trigonal V2Be2BaO8 (space group P-3m1) by PBE+U → a 5.406 Å, c 7.688 Å